MgZnSe2, (11-20) film, about 8 Å thick, with Te for the outermost Se by PBE+D3(BJ) -> electron affinity 3.35 eV
ordered Sc0.5Al0.5N (R-3m, rhombohedral), point defect V_Sc^0, relative to the pure elements, supercell of 28 atoms by RPBE (remark: doubtful: it includes the strain energy of another functional's geometry) -> formation energy 8.15 eV
YScInN3 (I4mm, tetragonal) by r2SCAN -> volume 13.0 Å³ per atom
ZrSnHf2Si2O12 (C2) by MACE-MPA-0 (machine-learned potential) (remark: doubtful: the cell and its end members may not have kept one structure) -> energy of mixing from SnHfSiO6 and ZrHfSiO6 in the P2 structure -1.291 meV/atom
In2GaAs2Sb (Imm2, orthorhombic), (0 1 0) surface plane, 6.4 Å thick by r2SCAN -> electron affinity 4.21 eV
defect chalcopyrite CdGa2S4 (I-4) by r2SCAN -> computed widest gap near the Fermi level 2.794 eV, computed gap between filled and empty levels 2.794 eV [experiment: band gap = 3.44 eV (298 K, direct; nature of gap disputed, absorption)]
ordered ZnS0.5Te0.5 (P3m1, trigonal), (11-20) surface plane, 6.1 Å thick by HSE03 -> electron affinity 3.21 eV
PdAu (P4/nmm, tetragonal), (1 1 0) surface plane, 8.1 Å thick by PBEsol -> density of states within about 0.2 eV of the Fermi level 1.032 states/eV per atom
YScNb2O8 (P2, monoclinic) by PBEsol (remark: doubtful) -> volume 11.6 Å³ per atom
SnGeSb4Te8 (C2/m) by rev-vdW-DF2 -> volume 31.9 Å³ per atom
ordered Ge0.5Sn0.5O2 (Cmmm, orthorhombic), (0 1 0) surface plane, 13.3 Å thick by LDA -> electron affinity 6.99 eV
Sr2Cu3O4Br2 (I4/mmm, tetragonal), point defect N_O, with 12.5% nitrogen by PBEsol -> lattice constant a 5.435 Å, lattice constant c 13.38 Å, mean distance from the doped site to its 3 nearest neighbours 1.852 Å, change in volume per atom 0.280 %
GeSb2Se4, point defect Se_Ge^0 in a sheet, 28-atom supercell by optB88-vdW (remark: doubtful) -> ionization potential 4.82 eV
PbCdTe2 (R-3m), (11-20) surface, 4.4 Å film by SevenNet-0 (machine-learned potential) -> surface energy 0.07 J/m²
ordered ZnSe0.25S0.75 (P-43m, cubic) by PBE+D3 -> formation energy -0.84 eV per atom
platinum (Pt), point defect V_Pt^0, relative to the pure elements, supercell of 27 atoms by GFN1-xTB (tight binding) -> formation energy -0.34 eV [experiment: Pt (Fm-3m): vacancy formation energy = 1.4 eV (quenched-in resistivity)]
pyrochlore La2Hf2O7 (Fd-3m) by r2SCAN (remark: doubtful: it includes the strain energy of another functional's geometry) -> formation energy -3.95 eV per atom
Ga2Al2As3P (Pm), Si substituting for As (site 3 of 3), 8.33% Si by PBEsol -> lattice constant a 6.554 Å, lattice constant b 3.933 Å, lattice constant c 6.864 Å, mean distance from the doped site to its 4 nearest neighbours 2.400 Å, change in volume per atom -0.123 %
Al2NP (P3m1) by PBEsol -> elastic constant C44 48.74 GPa
Cu2InScO4 (P-3m1, trigonal), (11-20) surface plane, 4.9 Å thick by r2SCAN -> electron affinity 3.63 eV
stannite Cu2CdSnSe4 (I-42m), neutral Sn vacancy, 32-atom cell, from the pure elements by PBE (remark: doubtful: it includes the strain energy of another functional's geometry) -> formation energy 1.91 eV
GeBi2Sb2Te7 (P3m1, trigonal), point defect Pb_Bi (site 1 of 2), 1 out of 6 by r2SCAN (remark: doubtful: it includes the strain energy of another functional's geometry) -> substitution energy -0.05 eV
HfTaTe4 (P2/m, monoclinic), two-dimensional structure, 2 layers thick by optB88-vdW -> density of states within about 0.2 eV of the Fermi level 0.533 states/eV per atom
ordered Al0.25Ga0.75P (P-42m, tetragonal), point defect As_P, +2.4% (001) epitaxial strain, dopant fraction 1/16 by PBEsol -> substitution energy 0.19 eV